First-principles data

KMn₂Cl₆ (potassium manganese chloride) (I4̄2m) | r²SCAN+U | theoretical band gap: 0.00 eV
Zn₃BeSe₄ (zinc beryllium selenide) (P4̄3m) | HSE06 hybrid DFT | theoretical band gap: 2.93 eV
AgCuGa₂Te₂Se₂ (C2) | r²SCAN+rVV10 | theoretical band gap: 0.60 eV
CsCuTe₄ (cesium copper telluride) (Pnnm) | HSE06 hybrid DFT | theoretical band gap: 0.00 eV
intermetallic TiV₂Mo (F4̄3m) | DFT (PBE) | theoretical band gap: 0.00 eV
intermetallic Ni₃Ga (Fm3̄m), without spin polarization | r2SCAN meta-GGA | theoretical band gap: 0.00 eV [observed: Ni3Ga (Cu3Au type, Pm-3m): band gap 0 eV (a metal, no gap)]
FeOsO₄ (iron osmium oxide) (I4₁md) | HSE06 hybrid DFT | theoretical band gap: 1.34 eV
K₃BeF₅ (potassium beryllium fluoride) (Fm3̄m) | HSE06 hybrid DFT | theoretical band gap: 7.69 eV